Simulation summary

| Formula | Space group | Theory | Result |
|---|---|---|---|
| Cu$_2$ZnGeSeS$_3$ | Cm | DFT (r2SCAN) | κ$_L$ along a at 300 K (BTE, r2SCAN) 7.94 W/mK; phonon thermal conductivity along b at 300 K from r²SCAN Boltzmann transport calculations 6.92 W/mK; lattice thermal conductivity along [001] at 300 K obtained by solving the BTE with r2SCAN force constants 7.08 W/mK; phonon mean-free-path at a normalised accumulated thermal conductivity of 0.5 at 300 K (Peierls–Boltzmann equation, r²SCAN) 206.0 nm; r2SCAN-BTE orientationally averaged lattice thermal conductivity at 300 K in the isotopically pure limit 7.28 W/mK; four-phonon contribution to the total scattering rate of heat-carrying phonons at 300 K (r2SCAN) 12.4 % |
| MgCd$_2$O$_3$ | Cmc2$_1$ | Boltzmann equation in r2SCAN | proportion of κ$_L$ due to wave-like phonon tunnelling at 300 K (Boltzmann equation, r2SCAN) 1.76 %; anisotropy factor κ$_{lat}$(max)/κ$_{lat}$(min) at T = 300 K from the BTE with the r2SCAN meta-GGA 1.66; 300 K lattice thermal conductivity (LTC) in the lowest-κ direction from r2SCAN Boltzmann transport calculations 6.68 W/mK; ⟨Γ/ω⟩ (phonon BTE, r2SCAN, 300 K) 1.30 %; average κ$_L$ at 300 K (BTE, r2SCAN) 8.68 W/mK |
| MgGa$_2$SiN$_4$ | Pmn2$_1$ | hybrid DFT (HSE06) | average volume per atom 11.0 Å^3/atom |
| Ba$_3$Pd$_2$Au$_3$ | P$\bar{6}$2m | r2SCAN, from the optical spectrum | plasma frequency of the conduction electrons 2.94 eV |
| Sr$_2$Ga(112) | Pnma | r2SCAN+rVV10 | specific surface energy 0.66 J m⁻² |
| Ba$_2$ZnSb$_2$ | Ibam | Boltzmann equation in r2SCAN | proportion of κ$_L$ due to wave-like phonon tunnelling at 300 K (Boltzmann equation, r2SCAN) 6.75 %; anisotropy factor κ$_{lat}$(max)/κ$_{lat}$(min) at T = 300 K from the BTE with the r2SCAN meta-GGA 1.41; 300 K lattice thermal conductivity (LTC) in the lowest-κ direction from r2SCAN Boltzmann transport calculations 1.20 W/mK; ⟨Γ/ω⟩ (phonon BTE, r2SCAN, 300 K) 1.88 %; r²SCAN-calculated mean κ$_{ph}$ at 300 K 1.4 W/mK |
| CaCu$_{10}$Zn$_2$ | Fmmm | DFT (r2SCAN) | λ⟨ω²⟩ (r2SCAN, with any SOC correction) 76 meV²; r2SCAN logarithmically averaged phonon energy ħω_log, with the spin-orbit coupling correction if any 14.0 meV; B$_c$(0 K) 0 mT |
| gamma-Li$_3$PS$_4$ | - | r2SCAN+rVV10 | calculated density 1.93 g/cm^3; energy above the lowest-energy combination of other phases -16 meV atom⁻¹; cohesive energy E$_c$ 3.67 eV atom⁻¹ |
| CrB-type YSi | Cmcm | Meep, on r2SCAN | dense-line contrast of the mask 92.5 %; mask ΔBF between two pitches 8.5 nm |
| Pb$_6$S$_5$ | C2/m | r2SCAN+rVV10 | net spin moment 0.00 μB/atom |
| Pd$_3$Sn$_2$As | Cmc2$_1$ | DFT (r2SCAN) | net spin moment 0.00 μB/atom |
| Ba$_4$AlSi$_3$ | Amm2 | DFT (r2SCAN) | average volume per atom 33.3 Å^3/atom |